Cd<sub>2</sub>PI in P4<sub>1</sub>2<sub>1</sub>2 was studied in DFT-HSE06, where its theoretical direct gap E<sub>g</sub>^dir equals 2.13 eV and its theoretical band-gap energy (incl. SOC) equals 2.05 eV.
Within DFT-HSE06, rhombohedral RuRb4F6 in R-3c, no. 167 is found to have a theoretical direct gap E<sub>g</sub>^dir of 3.54 eV.
RbB<sub>2</sub>PO<sub>6</sub> in Pna2<sub>1</sub> was studied in DFT-HSE06, where its theoretical direct gap E<sub>g</sub>^dir equals 7.39 eV and its theoretical band-gap energy (incl. SOC) equals 7.23 eV.
Na<sub>2</sub>Li<sub>2</sub>SrBi<sub>2</sub> intermetallic in R-3m was studied in HSE06+D3, where its theoretical direct gap E<sub>g</sub>^dir equals 1.12 eV, its density ρ equals 5.26 g/cc and its energy relative to competing phases equals 36 meV per atom.
Within DFT-HSE06, Sc2Pt2BiSb in P-4m2 is found to have a theoretical direct gap E<sub>g</sub>^dir of 0.52 eV, a theoretical band-gap energy (incl. SOC) of 0.34 eV, a density ρ of 10.27 g/cc and an energy relative to competing phases of 2 meV per atom.
Within DFT-HSE06, beta-VO(PO<sub>4</sub>) is found to have a theoretical direct gap E<sub>g</sub>^dir of 3.48 eV, a density ρ of 3.05 g/cc and an energy relative to competing phases of -39 meV per atom.
Nd2O2(SO4) in C2/c was studied in DFT-HSE06 (remark: 4f levels left out), where its theoretical direct gap E<sub>g</sub>^dir equals 6.97 eV.
indium aluminum fluoride (InAl<sub>2</sub>F<sub>7</sub>) in Pmc2<sub>1</sub> was studied in DFT-HSE06, where its theoretical direct gap E<sub>g</sub>^dir equals 2.11 eV.
CuC<sub>2</sub>N<sub>3</sub> in Cmcm was studied in DFT-HSE06, where its theoretical direct gap E<sub>g</sub>^dir equals 3.62 eV.
scheelite ZrGeO<sub>4</sub> was studied in DFT-HSE06, where its theoretical direct gap E<sub>g</sub>^dir equals 5.90 eV and its theoretical band-gap energy (incl. SOC) equals 5.74 eV.
gallium selenide (Ga<sub>5</sub>Se<sub>6</sub>) in P-3 was studied in DFT-HSE06, where its theoretical direct gap E<sub>g</sub>^dir equals 1.27 eV, its density ρ equals 4.65 g/cc and its energy relative to competing phases equals 87 meV per atom.
Within DFT-HSE06, strontium tantalum oxide (Sr<sub>5</sub>Ta<sub>4</sub>O<sub>15</sub>) in P-3m1 is found to have a theoretical direct gap E<sub>g</sub>^dir of 4.61 eV, a theoretical band-gap energy (incl. SOC) of 4.47 eV, a density ρ of 7.27 g/cc and an energy relative to competing phases of 15 meV per atom. In the lab, it shows a band gap of 4.75 eV (hexagonal, powder).